## Ba3TaSn2O9 (space group P4/mmm), neutral Ba vacancy (site 1 of 2), 30-atom cell
r²SCAN results
average outward relaxation of the first-neighbor shell around the defect: 0.064 Å
largest atomic shift in the host crystal: 0.149 Å

## La3N6W2 (space group I4/mmm), v_La[0] center (9-fold site), 33-atom cell
r²SCAN results
average outward relaxation of the first-neighbor shell around the defect: 0.086 Å
largest atomic shift in the host crystal: 0.179 Å

## Ni7Sn8 (space group P2/m), v_Ni[0] center (site 1 of 5), 30-atom cell
r²SCAN results
average outward relaxation of the first-neighbor shell around the defect: -0.055 Å
largest atomic shift in the host crystal: 0.142 Å

## F4H5InNO (space group P-1), v_H[0] center (site 2 of 5), 24-atom cell
r²SCAN results
remark: doubtful
average outward relaxation of the first-neighbor shell around the defect: 0.220 Å
largest atomic shift in the host crystal: 0.253 Å

## HfO6Pb2Ti (space group Cm), v_Pb[0] center (site 1 of 2), 30-atom cell
r²SCAN results
average outward relaxation of the first-neighbor shell around the defect: 0.291 Å
largest atomic shift in the host crystal: 0.370 Å

## C2LaRh (space group P41), v_La[0] center, 32-atom cell
r²SCAN results
average outward relaxation of the first-neighbor shell around the defect: 0.015 Å
largest atomic shift in the host crystal: 0.223 Å

## S2Te5Zn7 (space group R3m), Te_Zn[0] center (site 7 of 7), 42-atom cell
HSE results
average outward relaxation of the first-neighbor shell around the defect: 0.319 Å
largest atomic shift in the host crystal: 0.431 Å

## AgAu4Pt (space group Cmmm), v_Pt[0] center, 36-atom cell
r²SCAN results
average outward relaxation of the first-neighbor shell around the defect: -0.032 Å
largest atomic shift in the host crystal: 0.048 Å

## NiPt2Si3Ti3 (space group P3m1), v_Ni[0] center, 36-atom cell
HSE results
average outward relaxation of the first-neighbor shell around the defect: -0.067 Å
largest atomic shift in the host crystal: 0.243 Å

## Ga2HfN2V3 (space group P3m1), neutral vanadium-on-hafnium antisite, 32-atom cell
r²SCAN results
average outward relaxation of the first-neighbor shell around the defect: -0.043 Å
largest atomic shift in the host crystal: 0.116 Å

## ordered Ba0.25Ca0.75Pd2 (space group P3m1), v_Pd[0] center (site 1 of 4), 36-atom cell
r²SCAN results
average outward relaxation of the first-neighbor shell around the defect: -0.039 Å
largest atomic shift in the host crystal: 0.055 Å

## Sc6Cu2O (space group P21/c), neutral O vacancy, 36-atom cell
r²SCAN results
average outward relaxation of the first-neighbor shell around the defect: 0.028 Å
largest atomic shift in the host crystal: 0.040 Å